Computed values

| formula | symmetry | system | theory | total energy minus that of the R3m configuration in which 20% of pairs are unlike [meV per atom] |
|---|---|---|---|---|
| Mg2HgZnS4 | R3m | R3m order with 10% unlike pairs | PBEsol | 0.266 |